RPBE gives nitrogen migration along a Σ5 [001](310) symmetric tilt grain boundary of bcc-Mo (remark: the same calculation in r2SCAN missed its lab check) an energy change on segregation from the lowest-energy site in bulk Mo (negative if energetically favourable) of -1.70 eV.